Calculated properties

Crystal & Symmetry & Case & Functional & Remark & Room-temperature resistivity [μΩ·cm] & lab value \\
\hline
KSrNb$_2$O$_6$ & P4/mmm & - & r2SCAN & - & 14 & - \\
MgLa & P4/nmm & - & PBEsol & - & 51 & - \\
TaHf2AlB8 & P6/mmm & on the lattice of TaNb2AlB8 & r2SCAN & - & 12 & - \\
ordered PtGe$_{0.5}$Si$_{0.5}$ & Pmn2$_1$ & - & r2SCAN & - & 28 & - \\
face-centered cubic Pt & - & - & PBEsol & - & 8 & resistivity = 10.6 μΩ cm (wire) \\
Zr$_3$Ag & Pm$\bar{3}$n & - & PBEsol & - & 59 & - \\
HfV$_3$Ga$_2$N$_2$ & P3m1 & - & PBEsol & - & 51 & - \\
CoNi$_2$RhAl$_4$ & Pmmm & - & r2SCAN & - & 10 & - \\
ZrTiHfN$_3$ & Imm2 & using the ZrTiNbN$_3$ cell parameters & r2SCAN & - & 22 & - \\
Sc$_4$P$_3$Se & Pm$\bar{3}$m & - & r2SCAN & - & 16 & - \\
Nb$_2$TiMo & Fm$\bar{3}$m & using the Nb$_2$WMo cell parameters & r2SCAN & - & 25 & - \\
Ca$_2$Sb & P4/nmm & - & r2SCAN & doubtful & 147 & - \\
VPtAl$_2$ & P4/mmm & - & r2SCAN & - & 15 & - \\
Ti$_2$HfC & P6$_3$/mmc & using the Ti$_2$AlC cell parameters & PBEsol & - & 28 & - \\
ordered Ba$_{0.75}$Sr$_{0.25}$ & Fm$\bar{3}$m & - & r2SCAN & - & 53 & - \\
Ca$_2$PtNi$_3$ & R$\bar{3}$m & - & r2SCAN & - & 23 & - \\